Computed values

HSE06 run on BaSrH₂Br₄ [Pm] (remark: doubtful: it includes the strain energy of another functional's geometry) finished: energy of mixing from BaHBr2 and SrHBr2 in the Pm structure = -0.728 meV/atom